DFT results

niobium phosphide (NbP) (No. 109), (110) facet, 5.9 Å thick film
functional: DFT (PBE)
E_surf: 2.2 J/m²

CrRuCuIn (P4mm), (110) surface, 9.1 Å film
functional: DFT (PBEsol)
remark: not the ground state; doubtful: the cells may differ in a second way, such as a distortion that only some of them made, so their differences needn't come from the stated change
E_surf: 1.0 J/m²

rock-salt InP (Fm-3m), (001) surface, 5.5 Å film
functional: MACE-MPA-0 (machine-learned potential)
E_surf: 0.2 J/m²
experiment: InP (F-43m): surface energy = 0.86 J/m² (single crystal, (110) face, indentation bend fracture)

Cu2AlGaO4 (P-3m1), (11-20) surface, 5.9 Å film
functional: PET-OMat-S+D3(BJ) (machine-learned potential)
E_surf: 1.4 J/m²